DFT (LDA) gives Zn2Rh4TiMg (#123) (strained +2.4% in shear between [100] and [001]) a density of states within about 0.2 eV of the Fermi energy of 0.383 states/eV per atom.
DFT-PBEsol gives Cu2Ni2Co (#44) (in the RuNi2Cu2 lattice) a density of states within about 0.2 eV of the Fermi energy of 0.981 states/eV per atom, a near-E_F spin polarization of -60.62 % and a largest local magnetic moment (spin contribution) of 1.727 Bohr magnetons.
DFT-PBEsol gives FeMn (#183) (remark: doubtful) a density of states within about 0.2 eV of the Fermi energy of 1.134 states/eV per atom, a near-E_F spin polarization of 18.59 % and a largest local magnetic moment (spin contribution) of 0.809 Bohr magnetons.
PBEsol+SOC gives LiSc2Mg2 (#139) (in the Mg2Sc2Cu lattice) a density of states within about 0.2 eV of the Fermi energy of 1.090 states/eV per atom.
hybrid DFT (HSE06) predicts that Sn6CuPd (#2) has a density of states within about 0.2 eV of the Fermi energy of 0.341 states/eV per atom.
DFT (r2SCAN) gives Mo2Ge3 (C2/m) (on the lattice of Ta2Ge3) a density of states within about 0.2 eV of the Fermi energy of 0.637 states/eV per atom.
DFT (LDA) predicts that MoCo4Pt (F-43m) (+1% biaxial strain in the (001) plane) has a density of states within about 0.2 eV of the Fermi energy of 1.491 states/eV per atom, a near-E_F spin polarization of -53.76 %, a largest local magnetic moment (spin contribution) of 0.613 Bohr magnetons, a MAE (positive for easy axis) of 0.013 meV/atom, a K_u of 0.184 MJ/m³ and a μ_orb of the most magnetic element of 0.028 Bohr magnetons.
DFT (r2SCAN) gives Cu6Ti2B (#225) a density of states within about 0.2 eV of the Fermi energy of 1.070 states/eV per atom.
DFT (r2SCAN) gives Zn2Ni2NbTi (#164) (+1.5% equibiaxial strain in (0001), other strain components zero) a density of states within about 0.2 eV of the Fermi energy of 0.481 states/eV per atom, an E(ε) − E(0) of 6.861 meV/atom and an average in-plane normal stress (+ tensile, − compressive) of 5.797 GPa.
MN12-SX gives Ba2PtCuSb2 (P-6m2) a density of states within about 0.2 eV of the Fermi energy of 0.286 states/eV per atom.
PBEsol+SOC gives Mn3Ge (#221) (strained +4.5% in shear between [001] and [110]) a density of states within about 0.2 eV of the Fermi energy of 1.132 states/eV per atom, a largest local magnetic moment (spin contribution) of 1.668 Bohr magnetons and a magnitude of the largest atomic orbital magnetic moment of 0.019 Bohr magnetons. Experiment gives unstrained Mn3Ge (hexagonal, P63/mmc) an ordered moment of 2 μB (for Mn, neutron diffraction).
DFT-PBEsol gives Sn4Pd (#68) (+3% uniaxial deformation along [100]) a density of states within about 0.2 eV of the Fermi energy of 0.410 states/eV per atom and a uniaxial stress (tension positive) of 2.417 GPa.
DFT (LDA) predicts that wurtzite manganese telluride (+2% biaxial strain parallel to (10-10)) (remark: not the ground state) has a density of states within about 0.2 eV of the Fermi energy of 0.767 states/eV per atom, an average electron speed at the Fermi level of 1.292 10⁵ m/s, a near-E_F spin polarization of -73.52 % and a largest local magnetic moment (spin contribution) of 4.193 Bohr magnetons. Experiment gives unstrained MnTe (NiAs type, P63/mmc) an ordered moment of 5 μB (for Mn).
DFT (r2SCAN) gives Cr4GdC4 (#87) a density of states within about 0.2 eV of the Fermi energy of 0.494 states/eV per atom, a near-E_F spin polarization of 32.54 % and a largest local magnetic moment (spin contribution) of 6.769 Bohr magnetons.
DFT (r2SCAN) gives Ni3Co (#139) (in the PtNi3 lattice) a density of states within about 0.2 eV of the Fermi energy of 1.333 states/eV per atom, a near-E_F spin polarization of -77.98 %, an isotropic shear modulus μ (Hill approximation) of 33.98 GPa, a VRH Young's modulus of 91.70 GPa, an elastic tensor component C11 of 98.85 GPa and an elastic tensor component C12 of 93.46 GPa.
vdW-DF-cx gives PdV2Si2 (#127) a density of states within about 0.2 eV of the Fermi energy of 0.851 states/eV per atom.
DFT (r2SCAN) predicts that Ga3Te4 (C2/m) has a density of states within about 0.2 eV of the Fermi energy of 0.233 states/eV per atom.
DFT-PBEsol predicts that ordered ScTe0.75Se0.25 (#65) (+2.4% uniaxial deformation along [100]) has a density of states within about 0.2 eV of the Fermi energy of 0.590 states/eV per atom, an E(ε) − E(0) of 2.285 meV/atom and a uniaxial stress (tension positive) of 1.452 GPa.
DFT-PBEsol gives In2Ca (#194) (+1.5% biaxial strain parallel to (11-20)) a density of states within about 0.2 eV of the Fermi energy of 0.174 states/eV per atom, an E(ε) − E(0) of 2.988 meV/atom and an average in-plane normal stress (+ tensile, − compressive) of 1.196 GPa.
LAK gives PbGe3 (#156) a density of states within about 0.2 eV of the Fermi energy of 0.295 states/eV per atom.
DFT (LDA) predicts that ordered Sr0.25Ca0.75Cu (#156) has a density of states within about 0.2 eV of the Fermi energy of 0.528 states/eV per atom.
PBEsol+SOC gives NiLiNaCsO2 (#119) a density of states within about 0.2 eV of the Fermi energy of 0.740 states/eV per atom, a largest local magnetic moment (spin contribution) of 0.753 Bohr magnetons and a magnitude of the largest atomic orbital magnetic moment of 0.218 Bohr magnetons.
mBEEF predicts that Sn3Si6C (#44) (-0.5% biaxial strain parallel to (001)) (remark: doubtful: the k-mesh, or the interpolation on it, may be too coarse) has a density of states within about 0.2 eV of the Fermi energy of 0.127 states/eV per atom.
vdW-DF2 gives W2La2C3 (#12) a density of states within about 0.2 eV of the Fermi energy of 0.402 states/eV per atom.
N12 predicts that Sn4AuNi2 (#166) (under 16 GPa pressure) has a density of states within about 0.2 eV of the Fermi energy of 0.306 states/eV per atom.
DFT-PBEsol gives AlIn2P2Sb (#164) a density of states within about 0.2 eV of the Fermi energy of 0.366 states/eV per atom.
DFT (r2SCAN) predicts that ordered TiSbTe0.5Se0.5 (#44) has a density of states within about 0.2 eV of the Fermi energy of 0.200 states/eV per atom.
DFT-PBEsol predicts that B2 RuTi (#221) has a density of states within about 0.2 eV of the Fermi energy of 0.263 states/eV per atom and an average electron speed at the Fermi level of 6.892 10⁵ m/s.
MVS predicts that CuAl2-type iron distannide (strained +4.5% in shear between [100] and [001]) has a density of states within about 0.2 eV of the Fermi energy of 0.529 states/eV per atom, a near-E_F spin polarization of -36.48 % and a largest local magnetic moment (spin contribution) of 2.301 Bohr magnetons. As measured, unstrained FeSn2 (C16 (CuAl2 type), I4/mcm) has an ordered moment of 1.64 μB (for Fe, 5 K).
r2SCAN+rVV10 gives tin ditelluride (#186) (-1% biaxial strain parallel to (0001)) a density of states within about 0.2 eV of the Fermi energy of 0.370 states/eV per atom, an E(ε) − E(0) of 1.400 meV/atom and an average in-plane normal stress (+ tensile, − compressive) of -0.639 GPa.
MGGAC gives Sn2Rh (#140) (+2% equibiaxial strain in (001), other strain components zero) a density of states within about 0.2 eV of the Fermi energy of 0.374 states/eV per atom.
r2SCAN+rVV10 predicts that RuV7 (#139) ([001] axis strained by -4.5%, remaining dimensions unchanged) has a density of states within about 0.2 eV of the Fermi energy of 0.921 states/eV per atom, an E(ε) − E(0) of 30.72 meV/atom and a uniaxial stress (tension positive) of -17.54 GPa.